Cs6H5F (C2/m) | r2SCAN+rVV10 shifted to the HSE06 gap | long-wavelength refractive index: 1.68 | electronic dielectric constant: 2.82 | index of refraction at 589 nm: 1.73 | long-wavelength birefringence: 0.001 | birefringence at a wavelength of 589 nm: 0.001 | Abbe coefficient: 18
monoclinic LiInTeSe (Cc, No. 9) | r2SCAN+rVV10 shifted to the HSE06 gap | long-wavelength refractive index: 2.47 | electronic dielectric constant: 6.12 | index of refraction at 589 nm: 2.74 | long-wavelength birefringence: 0.013 | birefringence at a wavelength of 589 nm: 0.065 | energy at which direct absorption first reaches 1 per micrometre: 2.36 eV
cubic Rb₂LiYAt₆ (Fm3̄m, No. 225) | r2SCAN shifted to the HSE06 gap + spin-orbit coupling | long-wavelength refractive index: 2.12 | electronic dielectric constant: 4.50 | index of refraction at 589 nm: 2.29 | Abbe coefficient: 6.9 | energy at which direct absorption first reaches 1 per micrometre: 2.87 eV | calculated absorption onset relative to the band gap: 0.07 eV
rhombohedral NdIrH₆ (R3̄m, No. 166) | r2SCAN shifted to the HSE06 gap | long-wavelength refractive index: 2.48 | electronic dielectric constant: 6.13 | index of refraction at 589 nm: 2.60 | long-wavelength birefringence: 0.037 | birefringence at a wavelength of 589 nm: 0.048 | Abbe coefficient: 16
orthorhombic Mg₄N₂S (Cmcm, No. 63) | r2SCAN shifted to the HSE06 gap | long-wavelength refractive index: 2.30 | electronic dielectric constant: 5.29 | index of refraction at 589 nm: 2.44 | long-wavelength birefringence: 0.064 | birefringence at a wavelength of 589 nm: 0.057 | energy at which direct absorption first reaches 1 per micrometre: 2.65 eV
monoclinic CsB₇O₁₀(OH)₂ (C2/c, No. 15) | r2SCAN shifted to the HSE06 gap | long-wavelength refractive index: 1.53 | electronic dielectric constant: 2.34 | index of refraction at 589 nm: 1.54 | long-wavelength birefringence: 0.064 | birefringence at a wavelength of 589 nm: 0.066 | Abbe coefficient: 79
tetragonal CaHAt (P4/nmm, No. 129) | r2SCAN+rVV10 shifted to the HSE06 gap | long-wavelength refractive index: 2.21 | electronic dielectric constant: 4.86 | index of refraction at 589 nm: 2.31 | long-wavelength birefringence: 0.016 | birefringence at a wavelength of 589 nm: 0.005 | Abbe coefficient: 16
triclinic Ba₂Mn(AsO₄)₂ (P1̄, No. 2) | r2SCAN+U shifted to the HSE06 gap | long-wavelength refractive index: 1.76 | electronic dielectric constant: 3.11 | index of refraction at 589 nm: 1.79 | long-wavelength birefringence: 0.062 | birefringence at a wavelength of 589 nm: 0.065 | Abbe coefficient: 45
triclinic C₁₈H₂₂Cl₄N₆O₄Pt (P1̄, No. 2) | r2SCAN+rVV10 shifted to the HSE06 gap | long-wavelength refractive index: 1.83 | electronic dielectric constant: 3.36 | index of refraction at 589 nm: 1.89 | long-wavelength birefringence: 0.306 | birefringence at a wavelength of 589 nm: 0.351 | Abbe coefficient: 19
rhombohedral KGdPo₂ (R3̄m, No. 166) | r2SCAN+rVV10 shifted to the HSE06 gap | long-wavelength refractive index: 2.69 | electronic dielectric constant: 7.25 | index of refraction at 589 nm: 3.28 | long-wavelength birefringence: 0.234 | birefringence at a wavelength of 589 nm: 0.595 | energy at which direct absorption first reaches 1 per micrometre: 1.97 eV
rhombohedral Ra₂TeSe (R3̄m, No. 166) | r2SCAN+rVV10 shifted to the HSE06 gap | long-wavelength refractive index: 2.23 | electronic dielectric constant: 4.99 | index of refraction at 589 nm: 2.39 | long-wavelength birefringence: 0.007 | birefringence at a wavelength of 589 nm: 0.004 | Abbe coefficient: 8.9
triclinic BaAg₂Te₂ (P1̄, No. 2) | r2SCAN+rVV10 shifted to the HSE06 gap | long-wavelength refractive index: 2.88 | electronic dielectric constant: 8.32 | index of refraction at 589 nm: 3.50 | long-wavelength birefringence: 0.209 | birefringence at a wavelength of 589 nm: 0.378 | energy at which direct absorption first reaches 1 per micrometre: 1.84 eV